First-principles data

Compound  Case  Method  Unpaired-spin count for q = +1  Unpaired-spin count for q = 0  Unpaired-spin count for q = -1
B1 AlN  S dopant on a N site (SN)  r2SCAN with HSE06 band edges  0.00  1  2